hybrid DFT (HSE06) gives C on N's site next to Mg on B's site in BN [F-43m] (in its lowest form at each charge) (remark: it may have changed its form; not checked against measurements) a thermodynamic transition level +1/0 above the valence band edge for -2% biaxial strain on (001), in the most stable defect orientation of 0.092 eV.